Simulation summary

Y2TiNbGe2 (P-4m2)
functional: DFT (r2SCAN)
formation energy from the elements: -0.79 eV atom⁻¹

Zr2RuCo3 (R-3m)
functional: DFT (r2SCAN)
remark: doubtful: the cells may be in different spin or electronic states, so their differences needn't come from the stated change
formation energy from the elements: -0.21 eV atom⁻¹

B4PAs2Sb (R3m)
functional: MACE-MPA-0 (machine-learned potential)
formation energy from the elements: 0.07 eV atom⁻¹

In2Ga2AlP5 (Imm2)
functional: r²SCAN+D3(BJ)
formation energy from the elements: -0.49 eV atom⁻¹

Nb5Ru (P4/mmm)
functional: r²SCAN+SOC
formation energy from the elements: -0.16 eV atom⁻¹

Mg2ZrN2 (P-3m1)
functional: DFT (LDA)
formation energy from the elements: -1.50 eV atom⁻¹

MgYCu2 (Fm-3m)
functional: hybrid DFT (HSE06)
formation energy from the elements: -0.21 eV atom⁻¹

NaAlH4 (Cmcm)
functional: PET-OMat-S (machine-learned potential)
formation energy from the elements: -0.15 eV atom⁻¹
experiment: NaAlH4 (I41/a): formation enthalpy -27 kcal/mol (298 K, crystalline)